amorphous SiO2 with 4.1 OH per nm², carrying the product of O-H* + Ru(EtCp)(dmpd) → O-Ru(EtCp)* + Hdmpd, reaction Ru(EtCp)* + H2 → RuH(EtCp)* + H* (with that H on an atom that held the fragment), 1.45 nm² cell / ωB97M-V//r²SCAN+rVV10 (remark: not checked against measurements; one patch of a glass that a learned potential made; the precursor's own reaction is doubtful; the reference surface isn't in its lowest form; the reference surface relaxed to a lower form; the slab has a lower form) / activation barrier from the adsorbed state 0.97 eV / E<sub>TS</sub> − E(separated reactants) 0.55 eV